Computed values

Task: estimate the PET-OMAD-S (machine-learned potential) result for rhombohedral Al5PSb4 in R3m.
Answer: wavenumber of the lowest-lying optical phonon at the Brillouin zone centre (negative if imaginary) 37.50 cm⁻¹

Q: What does MACE-MPA-0 (machine-learned potential) give for orthorhombic HfVO4 in Pmn2_1?
A: The wavenumber of the lowest-lying optical phonon at the Brillouin zone centre (negative if imaginary) is 41.11 cm⁻¹.